Computed values

formula  space group  case  method  result
HfZr$_3$Se$_6$Te$_2$  P3m1  -  SCAN+rVV10  DOS within ~0.4 eV of E$_F$ 0.173 states/eV per atom
TaPd$_2$  I4/mmm  (001)-oriented surface, 16.7 Å film  DFT (PBEsol)  DOS within ~0.2 eV of E$_F$ 0.633 states/eV per atom